Computed values

Formula; Case; Method; Remark; Band position (harmonic approximation) [1/cm]
α-cristobalite SiO₂(101) slab bearing 4.9 single silanols (≡Si-OH) per square nanometer of surface; "band of the O-H stretch of OH bonded to Hf (the 3rd highest in wavenumber of 3 such; one mode per cell) at the reacting site before the step Hf-O-H* + ZnEt2 → Hf-O-ZnEt* + C2H6 (earlier: HfCl4 binds at O-H and loses Cl as HCl, then H2O replaces the grafted group's Cl with OH, releasing HCl (three times)), 1.6 nm² supercell"; DFT (PBEsol); such values missed their lab check in r2SCAN+rVV10; 3709